We ran DFT-r2SCAN on Sc on the C site in 3C-silicon carbide and found that its distance from the Sc atom to its nearest neighbour, Si (charge +4) is 2.37 Å, its displacement of the Sc atom from the lattice site (charge +4) is 1.08 Å, its distance from the Sc atom to its nearest neighbour, Si (charge +3) is 2.35 Å, its displacement of the Sc atom from the lattice site (charge +3) is 1.08 Å, its distance from the Sc atom to its nearest neighbour, C (charge +2) is 2.19 Å and its displacement of the Sc atom from the lattice site (charge +2) is 1.21 Å.